Relaxed structures from a DFT study of the P vacancy at the P core of the Lomer edge dislocation in InP (F-43m)

They can include metastable forms and reference structures, such as a clean host or a free molecule. Learned potentials proposed many of the starting structures, and made any amorphous part.

The defect in the dipole's cell (In280P279, charge -2, net moment 1 μB), relaxed in r2SCAN:
559
Lattice="20.6708 -20.9767 -2.0937 20.6722 20.9767 2.0832 0 0 16.707" pbc="T T T"
In 20.735 -18.748 -0.002
P 18.794 -17.164 0.007
P 22.893 -17.244 -0.004
In 21.27 -12.762 -0.002
In 25.406 -12.786 -0.005
In 17.204 -12.663 -0.007
In 13.129 -12.485 -0.016
P 23.353 -11.25 -0.005
P 27.56 -11.327 -0.006
P 19.277 -11.207 -0.004
P 11.025 -11.116 -0.007
P 15.224 -11.116 -0.005
In 8.949 -6.928 -0.003
In 13.086 -6.927 -0.004
In 17.177 -6.843 -0.004
In 21.19 -6.745 -0.005
In 25.351 -6.726 -0.006
In 29.587 -6.602 -0.007
In 33.78 -6.591 -0.008
P 11.017 -5.539 -0.003
P 6.932 -5.442 -0.002
P 15.102 -5.439 -0.003
P 19.111 -5.234 -0.004
P 23.22 -5.227 -0.006
P 27.396 -5.165 -0.007
P 35.946 -5.119 -0.009
P 31.679 -4.999 -0.008
In 9.649 -1.232 -0.002
In 12.384 -1.229 -0.002
In 5.741 -0.851 -0.001
In 1.607 -0.764 0
In 16.294 -0.847 -0.004
In 20.427 -0.766 -0.005
In 24.59 -0.741 -0.006
In 38.771 -0.712 -0.009
In 28.862 -0.542 -0.007
P 33.975 -1.898 1.921
In 33.574 2.404 1.904
In 29.945 2.617 1.919
In 36.032 -3.519 2.025
P 31.829 4.242 2.005
P 20.236 -20.201 2.079
In 23.137 -15.772 2.086
In 19.024 -15.722 2.097
P 25.293 -14.296 2.084
P 21.131 -14.231 2.09
P 17.114 -14.09 2.084
In 19.287 -9.763 2.084
In 23.362 -9.751 2.085
In 27.554 -9.772 2.081
In 31.693 -9.772 2.079
In 11.02 -9.714 2.079
In 15.207 -9.713 2.082
P 8.924 -8.336 2.084
P 13.115 -8.334 2.084
P 17.259 -8.265 2.085
P 21.303 -8.223 2.084
P 25.446 -8.246 2.083
P 29.62 -8.176 2.076
In 11.016 -4.133 2.087
In 7.059 -4.027 2.089
In 14.971 -4.024 2.087
In 18.882 -3.771 2.085
In 22.996 -3.743 2.086
In 27.25 -3.647 2.082
In 31.707 -3.385 2.053
P 9.065 -2.582 2.087
P 12.965 -2.58 2.087
P 5.255 -2.285 2.087
P 16.774 -2.28 2.084
P 20.858 -2.222 2.082
P 25.012 -2.209 2.079
P 38.34 -2.185 2.068
P 29.308 -2.094 2.056
In 8.513 2.014 2.088
In 13.532 2.017 2.086
In 4.234 2.189 2.09
In 17.818 2.191 2.086
In 21.998 2.225 2.086
In 26.098 2.266 2.075
In 37.347 2.324 2.072
P 11.024 3.223 2.087
P 6.478 3.624 2.088
P 15.573 3.624 2.086
P 19.838 3.73 2.085
P 23.972 3.778 2.085
P 27.867 4.025 2.072
P 35.54 4.038 2.08
In 8.95 8.034 2.087
In 13.098 8.035 2.086
In 17.312 8.193 2.085
In 21.448 8.213 2.083
In 25.518 8.312 2.079
In 29.608 8.47 2.063
P 11.023 9.633 2.086
P 15.157 9.654 2.085
P 19.363 9.731 2.084
P 23.442 9.767 2.082
P 27.51 9.842 2.077
In 25.53 14.129 2.081
In 21.507 14.241 2.083
In 17.33 14.292 2.084
P 23.595 15.739 2.083
P 19.477 15.763 2.083
P 35.947 -5.098 4.119
P 31.688 -5.005 4.134
In 34.372 -0.665 4.142
P 36.674 0.85 4.141
In 27.719 5.468 4.142
In 35.688 5.477 4.14
In 31.743 5.673 4.052
P 29.653 7.05 4.131
In 20.697 -18.757 4.169
P 22.863 -17.252 4.171
P 18.723 -17.207 4.17
In 21.265 -12.764 4.178
In 25.402 -12.788 4.172
In 17.197 -12.659 4.17
In 13.117 -12.491 4.155
P 23.349 -11.252 4.174
P 27.557 -11.328 4.169
P 19.273 -11.207 4.174
P 11.02 -11.117 4.167
P 15.213 -11.12 4.168
In 8.95 -6.934 4.176
In 13.084 -6.932 4.175
In 17.175 -6.846 4.175
In 21.189 -6.745 4.174
In 25.353 -6.727 4.173
In 29.59 -6.609 4.16
In 33.793 -6.594 4.157
P 11.016 -5.543 4.175
P 6.933 -5.446 4.176
P 15.1 -5.442 4.175
P 19.109 -5.236 4.174
P 23.221 -5.229 4.175
P 27.401 -5.167 4.17
In 9.647 -1.228 4.174
In 12.386 -1.225 4.175
In 1.565 -0.764 4.173
In 5.723 -0.849 4.175
In 16.31 -0.846 4.173
In 20.464 -0.764 4.17
In 24.677 -0.73 4.163
In 28.965 -0.65 4.157
In 38.678 -0.709 4.154
P 7.936 0.62 4.174
P 14.099 0.622 4.173
P 3.759 0.74 4.175
P 18.276 0.742 4.172
P 22.467 0.772 4.17
P 26.682 0.83 4.165
P 32.774 1.348 4.189
P 30.558 1.369 4.153
In 11.024 4.821 4.176
In 6.663 5.118 4.177
In 15.385 5.119 4.174
In 19.585 5.205 4.173
In 23.711 5.239 4.171
P 8.926 6.463 4.175
P 13.122 6.464 4.174
P 17.428 6.682 4.173
P 21.6 6.737 4.173
P 25.619 6.876 4.165
P 33.786 7.096 4.151
In 15.155 11.215 4.17
In 19.339 11.24 4.171
In 23.421 11.216 4.169
In 27.51 11.252 4.163
P 25.457 12.702 4.168
P 13.087 12.809 4.169
P 17.254 12.752 4.167
P 21.405 12.758 4.171
In 23.817 17.202 4.174
In 19.684 17.252 4.174
P 21.841 18.754 4.169
P 29.622 -8.179 6.249
In 36.116 -3.647 6.249
P 38.337 -2.193 6.248
In 37.268 2.243 6.236
In 29.919 2.745 6.237
In 33.458 2.753 6.241
P 31.686 4.47 6.241
In 29.614 8.458 6.219
P 27.516 9.834 6.244
In 17.326 14.296 6.242
P 20.231 -20.205 6.26
In 23.124 -15.777 6.259
In 18.996 -15.748 6.26
P 25.284 -14.3 6.258
P 21.108 -14.248 6.259
P 17.11 -14.087 6.261
In 19.284 -9.761 6.262
In 27.554 -9.774 6.255
In 31.695 -9.775 6.253
In 11.016 -9.724 6.263
In 15.199 -9.723 6.262
In 23.363 -9.749 6.26
P 8.924 -8.342 6.263
P 13.11 -8.341 6.262
P 17.251 -8.271 6.262
P 21.302 -8.223 6.262
P 25.447 -8.247 6.26
In 11.018 -4.132 6.263
In 7.061 -4.025 6.263
In 14.973 -4.021 6.262
In 18.889 -3.768 6.26
In 23.01 -3.736 6.259
In 27.26 -3.653 6.257
In 31.69 -3.499 6.252
P 9.067 -2.581 6.263
P 12.966 -2.578 6.263
P 5.256 -2.284 6.264
P 16.779 -2.28 6.261
P 20.869 -2.221 6.259
P 25.036 -2.203 6.256
P 29.357 -2.113 6.258
P 34.017 -2.113 6.258
In 8.502 2.013 6.263
In 13.535 2.016 6.262
In 4.211 2.186 6.264
In 17.826 2.189 6.261
In 22.006 2.219 6.259
In 26.101 2.247 6.252
P 11.021 3.221 6.263
P 6.462 3.621 6.263
P 15.578 3.623 6.262
P 19.845 3.727 6.261
P 23.979 3.771 6.26
P 27.81 4.063 6.255
P 35.569 4.069 6.251
In 8.948 8.033 6.263
In 13.099 8.035 6.262
In 17.312 8.194 6.26
In 21.449 8.214 6.26
In 25.519 8.312 6.251
P 11.022 9.633 6.261
P 15.157 9.655 6.259
P 19.364 9.731 6.258
P 23.443 9.767 6.257
In 25.535 14.12 6.262
In 21.51 14.238 6.26
P 23.6 15.732 6.262
P 19.479 15.76 6.26
P 22.863 -17.252 8.347
P 18.723 -17.207 8.35
In 21.265 -12.765 8.341
In 25.404 -12.787 8.345
P 23.349 -11.254 8.344
P 27.559 -11.327 8.345
P 19.273 -11.208 8.348
In 13.085 -6.931 8.349
In 17.177 -6.844 8.348
In 21.193 -6.741 8.348
In 25.355 -6.725 8.347
In 29.583 -6.633 8.346
In 33.801 -6.628 8.345
P 15.101 -5.441 8.349
P 19.112 -5.234 8.348
P 23.226 -5.224 8.348
P 27.407 -5.168 8.346
P 35.972 -5.159 8.345
P 31.689 -5.047 8.346
In 16.313 -0.845 8.349
In 20.471 -0.764 8.348
In 24.685 -0.733 8.348
In 38.688 -0.728 8.343
In 28.972 -0.644 8.346
In 34.409 -0.639 8.345
P 14.102 0.621 8.35
P 18.281 0.741 8.349
P 22.475 0.772 8.348
P 26.693 0.83 8.347
P 36.682 0.837 8.344
P 30.576 1.38 8.346
P 32.805 1.381 8.345
In 15.385 5.119 8.35
In 19.584 5.204 8.349
In 23.708 5.236 8.348
In 27.699 5.489 8.346
In 35.685 5.488 8.345
In 31.693 5.802 8.345
P 17.428 6.683 8.349
P 21.597 6.737 8.349
P 25.6 6.888 8.347
P 29.591 7.119 8.346
P 33.794 7.122 8.345
In 15.161 11.213 8.345
In 19.34 11.242 8.343
In 23.426 11.213 8.348
In 27.523 11.226 8.347
P 25.471 12.686 8.347
P 13.092 12.807 8.338
P 17.256 12.757 8.334
P 21.41 12.756 8.348
In 23.818 17.204 8.347
In 19.692 17.251 8.347
P 21.84 18.754 8.347
In 20.697 -18.758 8.351
In 17.197 -12.66 8.353
In 13.117 -12.491 8.369
P 11.02 -11.118 8.357
P 15.213 -11.121 8.355
In 8.951 -6.934 8.351
P 11.017 -5.543 8.35
P 6.934 -5.445 8.351
In 9.647 -1.227 8.35
In 12.387 -1.225 8.351
In 1.564 -0.764 8.353
In 5.721 -0.848 8.352
P 7.934 0.619 8.351
P 3.756 0.74 8.353
In 11.022 4.821 8.351
In 6.657 5.116 8.352
P 8.922 6.462 8.351
P 13.121 6.465 8.351
P 20.236 -20.201 10.441
In 23.138 -15.772 10.432
In 19.024 -15.723 10.423
P 25.294 -14.296 10.433
P 21.131 -14.232 10.429
P 17.114 -14.09 10.438
In 19.288 -9.763 10.437
In 23.363 -9.753 10.433
In 27.555 -9.775 10.436
In 31.695 -9.775 10.437
In 11.021 -9.715 10.445
In 15.208 -9.714 10.44
P 8.924 -8.337 10.441
P 13.115 -8.334 10.439
P 17.26 -8.265 10.437
P 21.304 -8.224 10.434
P 25.447 -8.249 10.433
P 29.622 -8.179 10.442
In 11.018 -4.132 10.438
In 7.061 -4.025 10.438
In 14.974 -4.021 10.437
In 18.889 -3.768 10.436
In 23.01 -3.736 10.436
In 27.261 -3.653 10.436
In 36.115 -3.647 10.44
In 31.69 -3.499 10.44
P 9.067 -2.581 10.438
P 12.967 -2.579 10.439
P 5.255 -2.284 10.44
P 16.78 -2.28 10.437
P 20.869 -2.221 10.437
P 25.036 -2.203 10.438
P 38.337 -2.193 10.439
P 29.357 -2.113 10.434
P 34.017 -2.113 10.432
In 8.502 2.013 10.44
In 13.536 2.016 10.438
In 4.211 2.186 10.442
In 17.826 2.189 10.437
In 22.006 2.219 10.437
In 26.101 2.247 10.442
In 33.458 2.752 10.45
P 11.021 3.221 10.439
P 6.462 3.621 10.44
P 15.578 3.623 10.438
P 19.845 3.727 10.437
P 23.979 3.771 10.437
P 27.81 4.063 10.438
P 35.569 4.069 10.439
P 31.687 4.47 10.45
In 8.95 8.034 10.438
In 13.1 8.037 10.438
In 17.312 8.197 10.437
In 21.444 8.218 10.436
In 25.518 8.311 10.443
P 11.024 9.636 10.438
P 15.158 9.66 10.438
P 19.36 9.74 10.437
P 23.442 9.766 10.438
P 27.516 9.834 10.449
In 25.537 14.12 10.432
In 21.513 14.24 10.436
In 17.353 14.259 10.438
P 23.602 15.734 10.434
P 19.481 15.761 10.437
In 37.268 2.243 10.451
In 29.919 2.745 10.455
In 29.613 8.458 10.473
In 20.736 -18.749 12.522
P 18.794 -17.164 12.514
P 22.894 -17.244 12.522
In 21.27 -12.763 12.522
In 25.406 -12.787 12.523
In 17.203 -12.664 12.53
In 13.129 -12.485 12.54
P 23.353 -11.251 12.522
P 27.56 -11.327 12.524
P 19.277 -11.208 12.525
P 11.025 -11.116 12.532
P 15.224 -11.116 12.528
In 8.95 -6.928 12.528
In 13.087 -6.927 12.527
In 17.178 -6.843 12.525
In 21.191 -6.746 12.522
In 25.353 -6.728 12.521
In 29.59 -6.61 12.532
In 33.793 -6.595 12.533
P 11.018 -5.54 12.527
P 6.932 -5.443 12.527
P 15.103 -5.44 12.525
P 19.113 -5.234 12.524
P 23.222 -5.23 12.521
P 27.401 -5.168 12.523
In 9.647 -1.229 12.526
In 12.386 -1.226 12.527
In 1.565 -0.765 12.532
In 5.723 -0.849 12.529
In 16.31 -0.846 12.526
In 20.464 -0.765 12.527
In 24.677 -0.73 12.532
In 28.965 -0.65 12.536
In 34.372 -0.665 12.548
In 38.678 -0.709 12.533
P 7.936 0.62 12.529
P 14.099 0.622 12.526
P 3.759 0.74 12.531
P 18.276 0.742 12.525
P 22.467 0.772 12.525
P 26.682 0.83 12.53
P 36.674 0.85 12.547
P 32.774 1.348 12.502
P 30.558 1.369 12.538
In 11.024 4.822 12.526
In 6.664 5.118 12.527
In 15.385 5.12 12.525
In 19.584 5.206 12.524
In 23.709 5.241 12.524
P 8.927 6.464 12.527
P 13.122 6.466 12.526
P 17.427 6.684 12.525
P 21.598 6.739 12.522
P 25.619 6.876 12.529
P 33.786 7.096 12.539
In 15.161 11.212 12.531
In 19.339 11.241 12.532
In 23.421 11.215 12.525
In 27.511 11.251 12.53
P 25.458 12.701 12.525
P 13.092 12.806 12.539
P 17.255 12.757 12.542
P 21.406 12.758 12.525
In 23.818 17.204 12.523
In 19.692 17.251 12.527
P 21.84 18.754 12.525
P 35.946 -5.098 12.571
P 31.688 -5.005 12.557
In 27.719 5.468 12.55
In 35.688 5.477 12.55
In 31.743 5.674 12.638
P 29.653 7.051 12.56
P 20.3 -20.19 14.614
In 23.144 -15.771 14.613
In 19.029 -15.717 14.614
P 25.298 -14.295 14.612
P 21.138 -14.229 14.613
P 17.113 -14.095 14.615
In 19.289 -9.763 14.614
In 23.364 -9.751 14.612
In 27.555 -9.772 14.613
In 31.693 -9.772 14.612
In 11.022 -9.71 14.616
In 15.21 -9.712 14.615
P 8.924 -8.334 14.616
P 13.118 -8.332 14.615
P 17.262 -8.264 14.614
P 21.305 -8.223 14.613
P 25.447 -8.246 14.611
P 29.621 -8.176 14.616
In 11.016 -4.131 14.615
In 7.059 -4.025 14.615
In 14.972 -4.022 14.614
In 18.883 -3.771 14.613
In 22.997 -3.744 14.609
In 27.25 -3.647 14.611
In 31.706 -3.385 14.638
P 9.065 -2.581 14.615
P 12.966 -2.579 14.615
P 5.255 -2.283 14.618
P 16.775 -2.28 14.615
P 20.859 -2.222 14.616
P 25.013 -2.21 14.616
P 38.34 -2.184 14.62
P 29.307 -2.094 14.637
In 8.513 2.014 14.615
In 13.532 2.017 14.614
In 4.234 2.189 14.616
In 17.818 2.192 14.611
In 21.998 2.226 14.61
In 26.097 2.267 14.619
In 37.347 2.323 14.616
P 11.024 3.224 14.614
P 6.478 3.624 14.616
P 15.573 3.625 14.614
P 19.837 3.73 14.612
P 23.971 3.778 14.61
P 27.867 4.025 14.621
P 35.541 4.038 14.611
In 8.95 8.033 14.616
In 13.099 8.035 14.616
In 17.312 8.193 14.615
In 21.448 8.213 14.614
In 25.518 8.312 14.615
In 29.608 8.47 14.629
P 11.024 9.633 14.618
P 15.158 9.655 14.618
P 19.364 9.731 14.617
P 23.442 9.767 14.613
P 27.511 9.841 14.617
In 25.53 14.128 14.611
In 21.508 14.239 14.614
In 17.325 14.296 14.634
P 23.595 15.738 14.612
P 19.478 15.761 14.614
In 36.032 -3.518 14.665
P 31.828 4.244 14.685
P 33.975 -1.898 14.769
In 33.573 2.406 14.785
In 29.945 2.617 14.773
In 34.283 0.141 16.696
P 7.947 0.622 16.705
P 14.09 0.623 16.704
P 3.787 0.744 16.707
P 18.253 0.744 16.702
P 22.413 0.777 16.701
P 26.554 0.821 16.701
P 36.877 0.917 16.698
P 30.673 1.153 16.699
In 11.025 4.821 16.704
In 6.667 5.118 16.705
In 15.384 5.119 16.703
In 19.584 5.205 16.702
In 23.71 5.239 16.701
In 27.71 5.46 16.7
In 35.696 5.454 16.699
In 31.736 5.695 16.7
P 8.929 6.464 16.705
P 13.122 6.464 16.704
P 17.427 6.682 16.703
P 21.598 6.737 16.702
P 25.616 6.877 16.7
P 29.641 7.053 16.7
P 33.798 7.094 16.699
In 15.156 11.214 16.706
In 19.339 11.24 16.704
In 23.421 11.216 16.701
In 27.51 11.254 16.7
P 25.456 12.704 16.7
P 13.087 12.808 16.709
P 17.254 12.752 16.709
P 21.405 12.758 16.702
In 23.815 17.206 16.7
In 19.684 17.252 16.701
P 21.839 18.756 16.705
